crystal	case	theory	remark	transition-state energy relative to that on the clean surface, both referenced to the gas phase [eV]
Mo(N(CH3)2)4* → Mo(N(CH3)2)3* + N(CH3)2* on Zn-precovered Mo(110) (14.3 Zn nm⁻²)	supercell area of 1.75 nm²	r²SCAN+rVV10//rev-vdW-DF2	the same calculation in rev-vdW-DF2 missed its lab check on clean surfaces' barriers; DFT didn't follow the whole path; it binds differently on the clean surface	3.56
cleavage of SiH2I2* into SiH2I* + I* on a NiSi2(111) slab terminated by Si and pre-covered by 5.2 CH2CHCH2 per nm²	supercell area of 1.15 nm²	r²SCAN+rVV10//rev-vdW-DF2	the same calculation in rev-vdW-DF2 missed its lab check on clean surfaces' barriers; the layer has a lower arrangement that the search missed; the barrier may be too high, as the path starts above the reactants' lowest state; the surface itself rearranges; the layer rearranges into a higher form than its reference, and a lower one may exist; the search may have missed a lower arrangement of the layer; only an estimate, as no saddle converged; it binds differently on the clean surface	1.46